First-principles data

Crystal, Symmetry, System, Functional, Remark, Computed bandgap energy [eV]
cesium indium chromium iodide Cs2InCrI6, "Fm-3m, cubic", -, r2SCAN+rVV10, not the ground state, 0.7
LaCu3As2, P-3m1, on the lattice of LaCu3P2, HSE06 hybrid DFT, -, 0.0